DFT results

r²SCAN predicts that In3AgMg4 (space group P4/mmm) has a unscreened plasma energy of free electrons of 8.22 eV, a least unscreened plasma energy over polarisations of 7.27 eV, a lowest plasmon of 11.13 eV, a plasmonic quality −ε1/ε2 at 633 nm of 2.3, a sunlight absorbed by an opaque piece of 14 % and a daylight through a 10 nm film of 21 %.

r²SCAN predicts that CuPt9Ta2 (space group P4/mmm) has a unscreened plasma energy of free electrons of 2.90 eV, a sunlight absorbed by an opaque piece of 39 %, a daylight through a 10 nm film of 11 %, a width of hyperbolic range of 0.00 eV and a mean interband ε2 from 800 to 2500 nm of 38.

r²SCAN predicts that NiHf6P2 (space group P-62m) has a unscreened plasma energy of free electrons of 3.46 eV, a least unscreened plasma energy over polarisations of 2.05 eV, a lowest plasmon of 19.07 eV, a plasmonic quality −ε1/ε2 at 633 nm of 0.03, a sunlight absorbed by an opaque piece of 45 % and a daylight through a 10 nm film of 24 %.

r²SCAN predicts that LaRhAs (space group P63/mmc) has a unscreened plasma energy of free electrons of 4.24 eV, a least unscreened plasma energy over polarisations of 2.47 eV, a lowest plasmon of 13.67 eV, a plasmonic quality −ε1/ε2 at 633 nm of 0.03, a sunlight absorbed by an opaque piece of 47 % and a daylight through a 10 nm film of 43 %.

r²SCAN gives SnIn3Sr2 (space group Cm) a unscreened plasma energy of free electrons of 3.12 eV, a least unscreened plasma energy over polarisations of 2.43 eV, a lowest plasmon of 11.26 eV, a sunlight absorbed by an opaque piece of 42 %, a daylight through a 10 nm film of 16 % and a width of hyperbolic range of 0.00 eV.

r²SCAN gives Pd2RhY5 (space group Pbam) a unscreened plasma energy of free electrons of 2.54 eV, a least unscreened plasma energy over polarisations of 2.06 eV, a lowest plasmon of 11.84 eV, a plasmonic quality −ε1/ε2 at 633 nm of 0.37, a sunlight absorbed by an opaque piece of 43 % and a daylight through a 10 nm film of 38 %.

r²SCAN predicts that V6C2N (space group P-31m) has a unscreened plasma energy of free electrons of 3.29 eV, a least unscreened plasma energy over polarisations of 2.89 eV, a lowest plasmon of 13.56 eV, a sunlight absorbed by an opaque piece of 41 %, a daylight through a 10 nm film of 16 % and a width of hyperbolic range of 0.00 eV.

r²SCAN predicts that Co3Fe (space group I4/mmm) has a unscreened plasma energy of free electrons of 7.01 eV, a least unscreened plasma energy over polarisations of 6.79 eV, a lowest plasmon of 12.23 eV, a plasmonic quality −ε1/ε2 at 633 nm of 0.41, a sunlight absorbed by an opaque piece of 32 % and a daylight through a 10 nm film of 20 %.

r²SCAN gives Ir2NbTa (space group P4/mmm) a unscreened plasma energy of free electrons of 7.66 eV, a lowest plasmon of 13.61 eV, a sunlight absorbed by an opaque piece of 37 %, a daylight through a 10 nm film of 16 %, a width of hyperbolic range of 0.00 eV and a mean interband ε2 from 800 to 2500 nm of 14.

r²SCAN gives In2Pd2Ti (space group Pmmn) a unscreened plasma energy of free electrons of 3.59 eV, a least unscreened plasma energy over polarisations of 1.74 eV, a lowest plasmon of 11.94 eV, a plasmonic quality −ε1/ε2 at 633 nm of 0.03, a sunlight absorbed by an opaque piece of 42 % and a daylight through a 10 nm film of 22 %.

r²SCAN predicts that AuNiSr2 (space group Amm2) has a unscreened plasma energy of free electrons of 3.56 eV, a least unscreened plasma energy over polarisations of 2.47 eV, a lowest plasmon of 5.00 eV, a width of clear window above plasmon of 0.00 eV, a plasmonic quality −ε1/ε2 at 633 nm of 0.07 and a sunlight absorbed by an opaque piece of 46 %.

r²SCAN gives InAu6Cu5 (space group P2/m) a unscreened plasma energy of free electrons of 7.80 eV, a least unscreened plasma energy over polarisations of 7.58 eV, a plasmonic quality −ε1/ε2 at 633 nm of 2.2, a sunlight absorbed by an opaque piece of 20 %, a daylight through a 10 nm film of 47 % and a width of hyperbolic range of 0.00 eV.

r²SCAN predicts that Tl3AgBa2 (space group Cm) has a unscreened plasma energy of free electrons of 2.43 eV, a least unscreened plasma energy over polarisations of 1.99 eV, a lowest plasmon of 9.14 eV, a plasmonic quality −ε1/ε2 at 633 nm of 0.14, a sunlight absorbed by an opaque piece of 43 % and a daylight through a 10 nm film of 25 %.

r²SCAN gives Y2AsP (space group R-3m) a unscreened plasma energy of free electrons of 1.76 eV, a lowest plasmon of 10.91 eV, a sunlight absorbed by an opaque piece of 63 %, a daylight through a 10 nm film of 41 %, a width of hyperbolic range of 0.00 eV and a mean interband ε2 from 800 to 2500 nm of 6.1.

r²SCAN predicts that CaBe2Ge2-type Pt2SrAs2 has a unscreened plasma energy of free electrons of 4.18 eV, a least unscreened plasma energy over polarisations of 2.33 eV, a plasmonic quality −ε1/ε2 at 633 nm of 0.49, a sunlight absorbed by an opaque piece of 43 %, a daylight through a 10 nm film of 42 % and a mean interband ε2 from 800 to 2500 nm of 28.

r²SCAN predicts that Ti6RhAs2 (space group P-62m) has a unscreened plasma energy of free electrons of 3.26 eV, a least unscreened plasma energy over polarisations of 2.16 eV, a lowest plasmon of 9.61 eV, a plasmonic quality −ε1/ε2 at 633 nm of 0.13, a sunlight absorbed by an opaque piece of 41 % and a daylight through a 10 nm film of 23 %.

r²SCAN gives InCuHf4 (space group P4/mmm) a unscreened plasma energy of free electrons of 3.42 eV, a least unscreened plasma energy over polarisations of 2.64 eV, a lowest plasmon of 15.66 eV, a sunlight absorbed by an opaque piece of 45 %, a daylight through a 10 nm film of 19 % and a width of hyperbolic range of 0.00 eV.

r²SCAN gives Sr2Ca6Au (space group Fm-3m) a unscreened plasma energy of free electrons of 3.20 eV, a lowest plasmon of 4.07 eV, a width of clear window above plasmon of 0.04 eV, a plasmonic quality −ε1/ε2 at 633 nm of 1.4, a sunlight absorbed by an opaque piece of 31 % and a daylight through a 10 nm film of 58 %.

r²SCAN predicts that TiRhAu2 (space group P4/nmm) has a unscreened plasma energy of free electrons of 4.16 eV, a least unscreened plasma energy over polarisations of 4.04 eV, a lowest plasmon of 10.71 eV, a sunlight absorbed by an opaque piece of 42 %, a daylight through a 10 nm film of 15 % and a width of hyperbolic range of 0.00 eV.

r²SCAN gives ZrVP (space group Pnma) a unscreened plasma energy of free electrons of 2.77 eV, a least unscreened plasma energy over polarisations of 2.62 eV, a lowest plasmon of 20.14 eV, a sunlight absorbed by an opaque piece of 43 %, a daylight through a 10 nm film of 23 % and a width of hyperbolic range of 0.00 eV.

r²SCAN gives In4Ca3Ge2 (space group P-62m) a unscreened plasma energy of free electrons of 3.73 eV, a least unscreened plasma energy over polarisations of 3.67 eV, a lowest plasmon of 12.16 eV, a sunlight absorbed by an opaque piece of 41 %, a daylight through a 10 nm film of 15 % and a width of hyperbolic range of 0.00 eV.

r²SCAN gives Ga2MnMg (space group P4/mmm) a unscreened plasma energy of free electrons of 5.40 eV, a least unscreened plasma energy over polarisations of 4.32 eV, a lowest plasmon of 14.36 eV, a plasmonic quality −ε1/ε2 at 633 nm of 0.27, a sunlight absorbed by an opaque piece of 33 % and a daylight through a 10 nm film of 17 %.

r2SCAN+rVV10 predicts that PuAuBi2 (space group P4/nmm) has a unscreened plasma energy of free electrons of 3.19 eV, a least unscreened plasma energy over polarisations of 1.52 eV, a lowest plasmon of 12.71 eV, a sunlight absorbed by an opaque piece of 38 %, a daylight through a 10 nm film of 19 % and a width of hyperbolic range of 0.00 eV.

r²SCAN predicts that IrCoSrB2 (space group I-4m2) has a unscreened plasma energy of free electrons of 2.16 eV, a least unscreened plasma energy over polarisations of 1.79 eV, a lowest plasmon of 14.08 eV, a sunlight absorbed by an opaque piece of 57 %, a daylight through a 10 nm film of 38 % and a width of hyperbolic range of 0.00 eV.

r²SCAN predicts that Sc7Zr2 (space group P-31m) has a unscreened plasma energy of free electrons of 2.01 eV, a least unscreened plasma energy over polarisations of 1.77 eV, a lowest plasmon of 13.90 eV, a plasmonic quality −ε1/ε2 at 633 nm of 0.11, a sunlight absorbed by an opaque piece of 42 % and a daylight through a 10 nm film of 29 %.

r²SCAN gives Al2Y2Ca (space group P4/mbm) a unscreened plasma energy of free electrons of 2.64 eV, a least unscreened plasma energy over polarisations of 1.90 eV, a lowest plasmon of 12.61 eV, a plasmonic quality −ε1/ε2 at 633 nm of 0.55, a sunlight absorbed by an opaque piece of 44 % and a daylight through a 10 nm film of 41 %.

r²SCAN predicts that ZnAuRhMg (space group F-43m) has a unscreened plasma energy of free electrons of 6.43 eV, a lowest plasmon of 15.07 eV, a plasmonic quality −ε1/ε2 at 633 nm of 0.55, a sunlight absorbed by an opaque piece of 36 %, a daylight through a 10 nm film of 41 % and a mean interband ε2 from 800 to 2500 nm of 16.

r²SCAN gives Zn5Cu5Ca2 (space group Pmmm) a unscreened plasma energy of free electrons of 6.72 eV, a least unscreened plasma energy over polarisations of 5.94 eV, a lowest plasmon of 11.90 eV, a plasmonic quality −ε1/ε2 at 633 nm of 2.4, a sunlight absorbed by an opaque piece of 20 % and a daylight through a 10 nm film of 47 %.

r²SCAN gives AuPd6La (space group P4/mmm) a unscreened plasma energy of free electrons of 4.25 eV, a least unscreened plasma energy over polarisations of 3.09 eV, a lowest plasmon of 9.90 eV, a sunlight absorbed by an opaque piece of 44 %, a daylight through a 10 nm film of 26 % and a width of hyperbolic range of 0.00 eV.

r²SCAN gives Be (space group Im-3m) a unscreened plasma energy of free electrons of 7.54 eV, a lowest plasmon of 19.01 eV, a sunlight absorbed by an opaque piece of 39 %, a daylight through a 10 nm film of 38 % and a mean interband ε2 from 800 to 2500 nm of 8.9.

r²SCAN gives Al4Ag2Sr3 (space group C2/m) a unscreened plasma energy of free electrons of 3.23 eV, a least unscreened plasma energy over polarisations of 2.29 eV, a lowest plasmon of 10.10 eV, a plasmonic quality −ε1/ε2 at 633 nm of 0.48, a sunlight absorbed by an opaque piece of 41 % and a daylight through a 10 nm film of 37 %.

r²SCAN gives SnGa5Mg4 (space group P4/mmm) a unscreened plasma energy of free electrons of 8.31 eV, a least unscreened plasma energy over polarisations of 6.99 eV, a lowest plasmon of 13.15 eV, a plasmonic quality −ε1/ε2 at 633 nm of 1.4, a sunlight absorbed by an opaque piece of 13 % and a daylight through a 10 nm film of 13 %.